Calculated properties

Al(N(CH3)2)F2 adsorbed on Al/Rh-terminated RhAl(110) | rev-vdW-DF2 | minimum adsorbate–surface Al–Rh distance: 2.45 Å | shortest Al(adsorbate)–Al(surface) bond length: 2.85 Å | minimum adsorbate–surface N–Al distance: 2.03 Å | minimum adsorbate–surface F–Al distance: 1.92 Å | aluminum–nitrogen bond length in the adsorbate: 1.95 Å | carbon–nitrogen bond length in the adsorbate: 1.48 Å